First-principles data

HSE06 hybrid DFT gives Ba₂Ga₂Al₂Se₅S₃ [P1, #1] (remark: doubtful: it includes the strain energy of another functional's geometry) a ΔH_mix relative to BaGaAlS₄ (P4/nbm) and BaGaAlSe₄ (P4/nbm) of 5.109 meV/atom.